PBEsol on rescaled r²SCAN geometries predicts that interstitial B paired with Al substituting for Cu in copper [Fm-3m] (2.15 Å pair in a 108-site cell, 4 host atoms common to both first shells, B–Cu coordination number 5) (remark: not checked against measurements; the lone B has another site of nearly the same energy) has a binding energy (positive for attraction) of -0.299 eV. rev-vdW-DF2 on r²SCAN+rVV10 geometries predicts that an isolated Pd atom on suspended single-layer h-BN containing a hexavacancy whose 6 edge atoms are each passivated by one H (remark: the same calculation in r2SCAN+rVV10 missed its lab check) has an adsorption energy at the most stable site, relative to the isolated atom (positive = bound) of 1.35 eV, a ΔETS for atom permeation, referenced to the gas-phase atom of -1.33 eV, an energy change from an adatom on the pristine sheet to the most stable site of -0.24 eV and a transition-state energy of through-layer migration, adatom on the pristine layer as reference of -0.22 eV.